DFT results

PdHfF8 in C2/m
functional: HSE
theoretical Eg: 2.75 eV

PdAg2 in C2/m
functional: r²SCAN
theoretical Eg: 0.00 eV